formula & system & functional & remark & change in oxygen K-edge X-ray absorption onset energy from that of the same atom without the defect [eV] & centre-of-gravity shift of the O K-edge absorption spectrum with respect to the same atom in the defect-free cell [eV] \\
\hline
InGaZnO$_{4}$ with an amorphous structure & O atom (neighbours Ga at 1.87 Å (which has 4 O), Zn at 1.89 Å (4 O), Zn at 1.96 Å (4 O); 2.54 Å from the defect) at an O vacancy (charge 0; the missing O was bonded to 1 In and 3 Zn; nearest metals In at 1.6 Å, Zn at 1.8 Å, Zn at 2.2 Å, Zn at 2.6 Å and In at 3.2 Å) & r2SCAN with a full core hole & such values missed their lab check; a learned potential made the glass & 0.22 & 0.16 \\